{"compound": "clean TiN(100)", "system": "reaction TiI4 → TiI3* + I*, 1.16 nm² cell", "method": "r2SCAN+rVV10", "remark": "not checked against measurements", "reaction energy from the separated reactants to the adsorbed products [eV]": -3.81}
{"compound": "a-HfO2 between two TaN(001) contacts", "system": "mean line of the regular N atoms inside the electrode in a stack", "method": "r2SCAN ΔSCF", "remark": "one small model of the interface", "N 1s XPS peak position in binding energy (EF = 0, calibrated to one measured peak) [eV]": 397.88}
{"compound": "gaseous C2F5CH=CH2⁺", "system": "doublet, cation of: 3,3,4,4,4-pentafluoro-1-butene", "method": "ωB97X-D3(BJ)", "zero-point vibrational energy [eV]": 1.837}
{"compound": "hexagonal La2O3", "system": "Al substitutional on La, net spin 1 μB at charge +1 and 0 μB at charge 0", "method": "DD-r2SCAN", "remark": "the host also self-traps holes; such barriers missed their lab check, and real ones can be far lower", "Marcus activation energy for hole capture by the defect in charge state 0 [eV]": 0.00}
{"compound": "bare AlN(10-10)", "system": "band of the rock of CH3 bonded to Si (the 3rd highest in wavenumber of 3 such; one mode per cell) at the reacting site after the step SiMe3(NMe2) → SiMe3* + NMe2*, 0.9 nm² cell", "method": "rev-vdW-DF2", "remark": "not checked against measurements; the product may have lower forms", "per-cell infrared absorption intensity for light polarized normal to the surface [km/mol]": 19}
{"compound": "Pb", "space_group": "Fm-3m, no. 225", "system": "1/2[110](001) slip", "method": "r2SCAN", "remark": "not checked against measurements", "unstable stacking fault energy γ_usf with relaxation only normal to the slip plane [mJ/m²]": 144, "u_max/u_slip on the γ-line, with relaxation only perpendicular to the slip plane": 0.5, "ideal shear strength (atoms relaxed only normal to the slip plane) [GPa]": 1.40}
{"compound": "monoclinic (P21/c) ZrO2 with La on 12.5% of the cation sites and compensating vacancies on 3.12% of the O sites, with the dopants filling adjacent cation planes in turn, normal to the polar phase's b axis", "system": "stress-free, Zr28La4O62 cell", "method": "HSE06 on r2SCAN+rVV10 geometries", "remark": "not checked against measurements", "energy difference from the polar Pca2_1 phase, E − E(Pca2_1) [meV per formula unit]": -28.2}
{"compound": "bare Ru(0001)", "system": "reaction phenol → C6H5O* + H* (by C-H scission), 1.01 nm² cell", "method": "r2SCAN+rVV10", "remark": "not checked against measurements", "reaction energy from the separated reactants to the adsorbed products [eV]": -2.63}